DFT results

When MgGa2GeN4 (103) (I-42m) is calculated with r2SCAN, the E_surf is 2.34 J/m². When stannite Cu2ZnSiTe4 (I-42m) (start: HSE06) is calculated with G0W0 from HSE06, the difference between the lowest direct and fundamental band gaps (E_dir − Eg) from G₀W₀ on top of HSE06 is 0.08 eV. We ran r2SCAN on Y2HfN3 (10-12) (P-3m1) and found that its E_surf is 1.30 J/m². We ran r2SCAN on Ir3Si2 (P-6m2) and found that its ΔHf is -0.18 eV atom⁻¹.